Calculated properties

Calculations on a C atom (in C11H20O2; bonded to H and 2 C) of reacted 2,2,6,6-tetramethyl-3,5-heptanedione (enol) (turned into C12H23O2 (with CH3 from the slab, on Si)) on amorphous SiO₂ bearing 2.1 trimethylsiloxy (OSiMe3) groups and 2.1 OH per nm² (θ = 0.69 nm⁻²) with r2SCAN+rVV10 (remark: one small patch, and a learned potential made the glass; the surface is metastable, as it has a lower form; other products may be lower) yield a bond length d(C-H) of 1.08 angstrom, a length of the shortest carbon–carbon bond of 1.34 angstrom, an upper end of the C–C bond-length range of 1.51 angstrom and a height above the topmost non-hydrogen atom of the adsorbate-free surface of 1.7 angstrom.

Calculations on a C atom (in C12H29N3Ta; bonded to 2 H, N and C; one of 4 alike) of reacted Ta(NtBu)(NEt2)3 (split into C12H29N3Ta (on Si) and C4H10N (on Si)) on adsorbate-free Si(100) with buckled Si-Si dimers in a p(2×2) arrangement (θ = 0.42 nm⁻²) with r2SCAN+rVV10 (remark: other products may be lower) yield a bond length d(C-H) of 1.09 angstrom, a bond length d(C-N) of 1.46 angstrom, a bond length d(C-C) of 1.52 angstrom and a height above the topmost non-hydrogen atom of the adsorbate-free surface of 4.4 angstrom.

With r2SCAN+rVV10, we obtain for a C atom (in C6H15O3Si; bonded to 3 H and C; one of 3 alike) of reacted Si(OEt)4 (split into C6H15O3Si (on Hf and O) and C2H5O (on Hf)) on clean m-HfO₂(001) (θ = 0.95 nm⁻²) (remark: the surface is metastable, as it has a lower form; other products may be lower) a bond length d(C-H) of 1.09 angstrom, a bond length d(C-C) of 1.51 angstrom and a height above the topmost non-hydrogen atom of the adsorbate-free surface of 2.9 angstrom.

With r2SCAN+rVV10, we obtain for a C atom (in C2H5Al; bonded to 2 H, C and Al) of the adsorbed product of the step O-H* + O-AlEt2* → (O)2AlEt* + C2H6 (earlier: AlEt3 monomer binds at O-H and loses Et as C2H6) on amorphous InGaZnO₄ bearing 6.9 OH groups per square nanometer (θ = 0.86 nm⁻²) (remark: one small patch, and a learned potential made the glass; the surface is metastable, as it has a lower form; the product may have lower forms) a bond length d(C-H) of 1.10 angstrom, a bond length d(C-C) of 1.54 angstrom, a bond length d(C-Al) of 1.97 angstrom and a height above the topmost non-hydrogen atom of the adsorbate-free surface of 1.1 angstrom.

With r2SCAN+rVV10, we obtain for a C atom (in C5H7O2; bonded to H and 2 C, and to W of the surface) of the adsorbed product of the step Cu(acac)2 → Cu(acac)* + acac* on bare W(110) (coverage 0.88 per nm²) (remark: the product may have lower forms) a bond length d(C-H) of 1.08 angstrom, a length of the shortest carbon–carbon bond of 1.42 angstrom, an upper end of the C–C bond-length range of 1.47 angstrom, a C(adsorbate)-W(surface) bond distance of 2.41 angstrom and a height above the topmost non-hydrogen atom of the adsorbate-free surface of 2.3 angstrom.

Calculations on a C atom (in CH2Ga; bonded to 2 H and Ga, and to Ga of the surface) of the adsorbed product of the step O-GaMe2* → O-Ga(CH2)* + CH4 (earlier: GaMe3 binds at O-H and loses Me as CH4) on hydroxylated β-Ga2O3(010), with 5.8 terminal OH and 5.8 bridging OH per nm² (coverage 0.73 per nm²) with r2SCAN+rVV10 (remark: the product may have lower forms) yield a bond length d(C-H) of 1.09 angstrom, a bond length d(C-Ga) of 1.92 angstrom, a C(adsorbate)-Ga(surface) bond distance of 2.04 angstrom and a height above the topmost non-hydrogen atom of the adsorbate-free surface of 0.1 angstrom.

With r2SCAN+rVV10, we obtain for a C atom (in C2H2; bonded to H and C, and to 3 Ta of the surface; one of 2 alike) of reacted C2H4 (split into C2H2 (on Ta) and 2 × H (on Ta)) on adsorbate-free Ta (110) facet (θ = 0.81 nm⁻²) (remark: other products may be lower) a bond length d(C-H) of 1.10 angstrom, a bond length d(C-C) of 1.41 angstrom, a shortest adsorbate–surface C–Ta distance of 2.21 angstrom, a max. C-Ta bond length (adsorbate-substrate) of 2.37 angstrom and a height above the topmost non-hydrogen atom of the adsorbate-free surface of 1.5 angstrom.

With r2SCAN+rVV10, we obtain for a C atom (bonded to H and 2 O) of intact adsorbed HCOOH on clean (110)-oriented GaAs surface (θ = 0.74 nm⁻²) a bond length d(C-H) of 1.09 angstrom, a min. C-O bond distance of 1.22 angstrom, a longest C–O bond length of 1.30 angstrom and a height above the topmost non-hydrogen atom of the adsorbate-free surface of 2.0 angstrom.